Calculated properties

ZrHf3Se3STe4 (Cm) | LDA | DOS within ~0.4 eV of EF 0.235 states/eV per atom
L12-ordered Pt3Ni, Zn_Pt, 16.7% Zn-doped | LDA | DOS within ~0.4 eV of EF 1.101 states/eV per atom | near-EF spin polarization -17.26 % | maximum spin magnetic moment on a single atom 0.530 μB
ordered Zn0.25Hg0.75Te (P-43m) | PBEsol | mixing enthalpy with respect to F-43m HgTe and F-43m ZnTe 8.403 meV/atom
Nb2CS2 (R-3m), sheet, 3 layers | LDA | DOS within ~0.2 eV of EF 0.300 states/eV per atom
Al3GaN2P2 (Pm) | HSE06@PBE | theoretical largest gap near EF 1.428 eV | theoretical energy separation between the highest filled and lowest empty states 1.428 eV
ZrN(10-10) surface (P63/mmc), thickness t = 11.0 Å | PBEsol | DOS within ~0.2 eV of EF 0.411 states/eV per atom
LiScS2 (P-6m2), (11-20) surface, 4.3 Å film | r2SCAN (remark: doubtful: it includes the strain energy of another functional's geometry) | surface energy 0.4 J/m^2
GaAlP2 (P3m1), Si substituting for P (next to 3 Al and 1 Ga), 1 in 18 | PBEsol (remark: doubtful) | net spin magnetic moment per cell 0.474 μB | maximum spin magnetic moment on a single atom 0.056 μB